Calculated properties

Compound & Symmetry & Case & Method & Distance from the Si atom to its nearest neighbour, Sb (charge -1) [Å] & Displacement of the Si atom from the lattice site (charge -1) [Å] \\
\hline
AlSb & F-43m & Si on Al's site & DD-RSH-CAM & 2.64 & 1.72 \\